Computed values

the monoclinic Na2ZnPH (100) surface (P2_1/m, No. 11) (film 12.0 angstroms in thickness) was studied in DFT-PBEsol, where its specific surface energy equals 0.30 J/m².
Neutral interstitial As in trigonal As (P-3m1, No. 164) (pure-element reservoirs, 36-atom supercell) was studied in HSE06+D3(BJ) (remark: doubtful: it includes the strain energy of another functional's geometry), where its formation energy equals 1.60 eV.
monoclinic Al3In5P2Sb6 (Pm, No. 6) was studied in DFT-PBEsol, where its ΔH_mix relative to Al4PSb3 (R3m) and In4PSb3 (R3m) equals 9.244 meV atom⁻¹.
orthorhombic Sn4Cd2Te3S3 (Amm2, No. 38) was studied in DFT (r2SCAN), where its average distance between Te and its 6 nearest neighbours equals 3.069 angstrom.
Within Stillinger-Weber (force field), orthorhombic Cd2Hg4Zn6Te3Se9 (Fmm2, No. 42) is found to have an atomic volume of 26.7 Å³/atom.
the tetragonal PtNi3 (100) surface (I4/mmm, No. 139) (film 7.2 angstroms in thickness) was studied in r²SCAN+rVV10 (remark: doubtful: it includes the strain energy of another functional's geometry), where its specific surface energy equals 2.75 J/m².
the tetragonal CaTaNO2 (100) surface (I4/mcm, No. 140) (film 8.1 angstroms in thickness) was studied in DFT (r2SCAN), where its specific surface energy equals 1.36 J/m².
Within rVV10, VSn2Se6 (R-3) (remark: not the ground state; doubtful) is found to have an elastic tensor component C33 of 40.21 GPa, an elastic tensor component C44 of 7.14 GPa and a ν (Hill average) of 0.343.
P on the O site (next to 4 La) in pyrochlore La2Zr2O7 (1 out of 28) was studied in SevenNet-0 (machine-learned potential), where its substitution energy equals 7.86 eV.
Within WC, the orthorhombic CsNa2F3 (010) surface (Immm, No. 71) (film 4.6 angstroms in thickness) (remark: doubtful: it includes the strain energy of another functional's geometry) is found to have a specific surface energy of 0.25 J/m².
Within hybrid DFT (HSE06), the tetragonal ordered Ba0.5Sr0.25Ca0.25 (110) surface (P4mm, No. 99) (film 10.1 angstroms in thickness) is found to have an E_vac − E_F of 2.42 eV.
Fe on the Co site in tetragonal Ti4Co (I4/m, No. 87) (1 out of 5) was studied in SevenNet-l3i5 (machine-learned potential), where its substitution energy equals 0.08 eV.
RuCoNi (I4mm) was studied in MACE-MPA-0 (machine-learned potential), where its elastic tensor component C44 equals 148.6 GPa, its ν (Hill average) equals 0.274, its longitudinal acoustic velocity (polycrystalline average) equals 6.208 km/s, its transverse sound velocity v_t of the polycrystalline aggregate equals 3.464 km/s and its Debye temperature from elastic wave velocities equals 501.3 K.
Within hybrid DFT (HSE06), P substituting for S in CuIn2AsS2 (I-4m2) (1 in 10) is found to have a calculated largest spacing between adjacent energy levels near the Fermi level of 0.612 eV and a calculated energy gap between occupied and unoccupied states of 0.000 eV.
Within hybrid DFT (HSE06), a neutral vacancy on the Y sublattice in trigonal Mg3Y3RhCuZn (P3, No. 143) (27-atom host supercell) is found to have a N(E) within ~0.4 eV of E_F of 0.618 states/eV per atom.
Within DFT (r2SCAN), a neutral Sn-on-Pd antisite (site 1 of 4) in tetragonal Pd9AuSn2 (P4/mmm, No. 123) (24-atom host supercell) is found to have a N(E) within ~0.4 eV of E_F of 0.485 states/eV per atom.
tetragonal La2ScGe2 (P4/mbm, No. 127) was studied in DFT (LDA), where its N(E) within ~0.2 eV of E_F equals 0.854 states/eV per atom.
The (11-20) surface of Sc2O (P-3m1) (8.0 Å film) was studied in hybrid DFT (HSE06), where its calculated energy band gap equals 0.00 eV.
Within r²SCAN+SOC, tetragonal CaMgBi (I4/mmm, No. 139) is found to have a N(E) within ~0.2 eV of E_F of 0.207 states/eV per atom.
rhombohedral InAl4P4As (R3m, No. 160) was studied in PET-OMAD-S+D3(BJ) (machine-learned potential) (remark: without LO-TO splitting), where its highest optical phonon frequency at Γ equals 469 cm^-1.
Pt on the Au site (next to 11 Au and 1 Ti) in tetragonal TiAu8 (I4/mmm, No. 139) (1 out of 24) was studied in hybrid DFT (HSE06), where its N(E) within ~0.4 eV of E_F equals 0.488 states/eV per atom.
Ti3MoCo2Ge3 (Amm2) was studied in SevenNet-0 (machine-learned potential), where its Debye temperature from elastic wave velocities equals 299.4 K.
Mg2Zn4Se4TeS (Cm) was studied in vdW-DF2 (remark: doubtful: it includes the strain energy of another functional's geometry), where its ΔH_mix relative to MgZn2Se2Te (Imm2) and MgZn2Se2S (Imm2) equals 9.356 meV atom⁻¹.
Within hybrid DFT (HSE06), tetragonal Y4PtIn3 (P4/mmm, No. 123) is found to have a N(E) within ~0.4 eV of E_F of 0.473 states/eV per atom.